conversion of [NbO(C2H4NO2)(OH)2(H2O)] to [NbO(C2H4NO2)(C2H5NO2)(OH)2] in water with uptake of C2H5NO2 and release of H2O, ligand, in any protonation state: glycinate by PBE0-D3(BJ)/SMD//B3LYP-D4 with 12 explicit outer waters (remark: not checked against measurements, and ωB97M-V/SMD's mean absolute error on binding constants is 2.5 log units) => log_10 K (25 °C) 0.5
a bilayer of BiTeBr (Te-Bi-Br from the bottom) midway between AbC AcB and AbC BaC stacking, sites lettered from the bottom, anions in capitals by DFT (LDA) (remark: not checked against measurements) => energy referenced to the AbC AcB stacking order 18.55 meV per unit cell, van der Waals gap (distance between facing atomic planes) 3.067 angstrom, ΔV (top vacuum − bottom vacuum) -1342.7 mV